Simulation summary

Within r²SCAN, a Ga atom (neighbours O at 1.82, 1.85 and 1.88 Å; H at 1.57 Å; nearest metal Ga at 2.98 Å; 1.57 Å from the defect) at interstitial H (charge -1; as H on metal; nearest metals Ga at 1.6 Å, Ga at 2.3 Å, In at 2.5 Å, Ga at 3.0 Å and Ga at 3.2 Å) in amorphous InGaZnO4 (cooled at 270 K/ps) (remark: not checked against measurements; a learned potential made the glass; usually not the lowest form at this charge; without the cell's charged background, about 0.2 eV higher per unit of positive charge; with the core hole its sign may differ) is found to have an initial-state Ga 1s binding-energy shift (relative to its element's mean in the defect-free film) of 0.06 eV and an initial-state Ga 1s binding-energy shift (relative to the same atom without the defect) of -0.37 eV.
A Ga atom (bonded to 4 O; 2.79 Å from the defect) at an O vacancy holding two H (charge 0; as two H on metals; the missing O was bonded to 3 Ga; nearest metals Ga at 1.8 Å, Ga at 1.8 Å, Ga at 2.5 Å, Ga at 3.1 Å and Ga at 3.5 Å) in amorphous Ga2O3 was studied in r²SCAN (remark: not checked against measurements; a learned potential made the glass; with the core hole its sign may differ), where its initial-state Ga 1s binding-energy shift (relative to its element's mean in the defect-free film) equals 0.16 eV and its initial-state Ga 1s binding-energy shift (relative to the same atom without the defect) equals 0.03 eV.